formula	case	method	remark	change in specific resistance relative to the clean grain boundary [fΩ m²]	RA [fΩ m²]	1 − T̄ (T̄ = mean electron transmission probability) [%]	ballistic Landauer conductance per unit area [×10¹⁵ S/m²]
Ag at the Σ5 (210)[001] symmetric tilt grain boundary in bcc W	substituted for W, areal solute concentration 1.11 atoms/nm²	r²SCAN + Landauer transport	this method missed its lab check on pure metals' clean boundaries; may not be converged	0.13	1.54	56.8	0.3683